Q: What does HSE give for TaWMo2C4 (P3m1)?
A: The calculated energy band gap is 0.00 eV.

Q: What does HSE give for the Mg3Y3CuGe2 (10-10) surface (P-62m) (12.4-Å-thick slab)?
A: The calculated energy band gap is 0.00 eV.